Computed values

At the r2SCAN+rVV10 level, Y6As5 (space group #12) shows an imaginary part of the dielectric constant due to interband transitions at 0.5 eV of 15, an imaginary part of the dielectric constant due to interband transitions at 0.75 eV of 13, an imaginary part of the dielectric constant due to interband transitions at 1 eV of 11, an imaginary part of the dielectric constant due to interband transitions at 1.25 eV of 6.8, an imaginary part of the dielectric constant due to interband transitions at 1.5 eV of 5.2 and an imaginary part of the dielectric constant due to interband transitions at 2 eV of 9.0.
At the r²SCAN level, Ca2NiAu3Al4 (space group P-4m2) shows an imaginary part of the dielectric constant due to interband transitions at 0.5 eV of 87, an imaginary part of the dielectric constant due to interband transitions at 0.75 eV of 83, an imaginary part of the dielectric constant due to interband transitions at 1 eV of 38, an imaginary part of the dielectric constant due to interband transitions at 1.25 eV of 21, an imaginary part of the dielectric constant due to interband transitions at 1.5 eV of 17 and an imaginary part of the dielectric constant due to interband transitions at 2 eV of 13.